{"compound": "CoGaIrSc", "space_group": "F-43m, No. 216", "method": "SevenNet-0 (machine-learned potential)", "heat of formation [eV/atom]": -0.7}